Computed values

Q: What does r²SCAN+rVV10//rev-vdW-DF2 give for *CHCHO → *C2H2 + *O over Ir(111) (remark: the same calculation in rev-vdW-DF2 missed its lab check)?
A: The activation energy from the adsorbed reactant is 1.46 eV.

Task: estimate the optB88-vdW//rev-vdW-DF2 result for CCCC* → CCC* + C* on Al/Ir-terminated IrAl(110) (remark: the same calculation in rev-vdW-DF2 missed its lab check).
Answer: activation energy from the adsorbed reactant 2.35 eV

Q: What does RPBE//rev-vdW-DF2 give for the reaction SiOH* → OH* + Si* on Si-terminated hexagonal MoSi2(10-11)?
A: The activation energy from the adsorbed reactant is 0.97 eV.

Q: What does r²SCAN+rVV10//rev-vdW-DF2 give for *CH3CH2OH → *CH3CHOH + *H over Rh(111) (remark: the same calculation in rev-vdW-DF2 missed its lab check; the slab's lower magnetic state isn't used)?
A: The activation energy from the adsorbed reactant is 0.71 eV and the ETS relative to the gas-phase reactant is -0.24 eV.

Task: estimate the rev-vdW-DF2 result for the elementary step CH3C(O)CC(CH3)O* → CH3CCC(CH3)O* + O* at the Al/Rh-terminated (110) surface of RhAl (remark: this method missed its lab check).
Answer: activation energy from the adsorbed reactant 0.72 eV

Q: What does r²SCAN+rVV10//rev-vdW-DF2 give for *BF3 → *BF2 + *F over Ru(0001) (remark: the same calculation in rev-vdW-DF2 missed its lab check)?
A: The activation energy from the adsorbed reactant is 0.57 eV and the ETS relative to the gas-phase reactant is 0.25 eV.

Q: What does RPBE//rev-vdW-DF2 give for the reaction MoO2Br2* → MoO2Br* + Br* on Mo(321) (remark: it probably has a faster way to split; only an estimate, as no saddle converged)?
A: The activation energy from the adsorbed reactant is 0.18 eV and the ETS relative to the gas-phase reactant is -4.24 eV.

Q: What does RPBE//rev-vdW-DF2 give for cyclo[C(CH2CH3)(O)CHCHCHCH]* → CH3CH2C(O)CHCHCHCH* on Co(0001)?
A: The activation energy from the adsorbed reactant is 0.54 eV.

Task: estimate the rev-vdW-DF2 result for the Cl dissociation step SiCl3N(C(CH3)(NCH(CH3)2))(CH(CH3)2)(ad) → SiCl2N(C(CH3)(NCH(CH3)2))(CH(CH3)2)(ad) + Cl(ad) on the Ni/Si-terminated NiSi(111) slab (remark: this method missed its lab check; a lower, chelated state may have been missed).
Answer: activation energy from the adsorbed reactant 0.55 eV

Task: estimate the rev-vdW-DF2 result for the formation of CH2CHC* and H* from CH3CHC* on the Mo/N-terminated β-Mo2N(001) slab (remark: this method missed its lab check).
Answer: activation energy from the adsorbed reactant 0.74 eV

Task: estimate the optB88-vdW//rev-vdW-DF2 result for the elementary step SiBr4* + * → SiBr3* + Br* on C54-TiSi2(111) with Si termination (remark: the same calculation in rev-vdW-DF2 missed its lab check).
Answer: activation energy from the adsorbed reactant 0.40 eV and ETS relative to the gas-phase reactant -0.20 eV

Q: What does r²SCAN+rVV10//rev-vdW-DF2 give for the elementary step C2H5* → C2H4* + H* on the Si-terminated (011) surface of IrSi (axes b < a < c) (remark: the same calculation in rev-vdW-DF2 missed its lab check)?
A: The activation energy from the adsorbed reactant is 1.37 eV.